Computed values

Si–N scission reaction between F⁻ and a water-solvated silicon nitride cluster (Si(OH)$_3$-NH$_2$), with 3 extra explicit water molecules and 1 M etchant, via an associative route by LC-ωPBE-D3(BJ)/SMD//B3LYP-D4 (remark: this method missed its lab check; the change with temperature is unreliable; ωB97M-V's Si-N barriers are far below those from measured etch rates) => log10 of the Eyring rate per bond in s⁻¹ (80 °C, 1 mol/L of etchant) 3.6
HF-mediated Si–N bond breaking with H$_3$O⁺ participation in the Si(NHSiH$_3$)$_2$(OH)-NHSiH$_3$ cluster model of SiN_x in aqueous media, associative reaction path, 1 M etchant as a preformed complex, 3 added explicit waters by LC-ωPBE-D3(BJ)/SMD//B3LYP-D4 (remark: this method missed its lab check; the change with temperature is unreliable; ωB97M-V's Si-N barriers are far below those from measured etch rates) => log10 of the Eyring rate per bond in s⁻¹ (80 °C, 1 mol/L of preassociated etchant) 6.4
the aqueous cleavage of the Zn-O bond of Zn(OH)(H2O)2-OSn(OH)3 (a cluster model of an oxide of In, Ga, Zn or Sn, such as IGZO or ITO) by acid hydrolysis with H3O⁺, 3 further explicit waters, etchant at 1 mol/L, hydrolysis by ωB97M-V/C-PCM//B3LYP-D4 (remark: this method missed its lab check; the change with temperature is unreliable; a structure keeps a stray imaginary mode; the metal has fewer neighbors than in many solids, so may react far more easily than its film; the metal may hold too few waters; ωB97M-V's barriers on metals are below measured ones; forms with a further bridge, which can be much lower, were left out) => log10 of the Eyring rate per bond in s⁻¹ (80 °C, 1 mol/L of etchant) 6.3, log10 of the Eyring rate per bond in s⁻¹ (160 °C, 1 mol/L of etchant) 7.1
Sn(OH)$_3$-OSi(OH)$_3$ + OH⁻ reaction in water (Sn–O bond breaking, Sn silicate cluster model), extra explicit H2O: 3, etchant: 1 mol/L, reaction type: hydrolysis by LC-ωPBE-D3(BJ)/SMD//B3LYP-D4 (remark: this method missed its lab check; the change with temperature is unreliable; rough, as its top isn't a saddle; the metal has fewer neighbors than in many solids, so may react far more easily than its film; the metal may hold too few waters; ωB97M-V's barriers on metals are below measured ones; forms with a further bridge, which can be much lower, were left out) => log10 of the Eyring rate per bond in s⁻¹ (80 °C, 1 mol/L of etchant) 7.1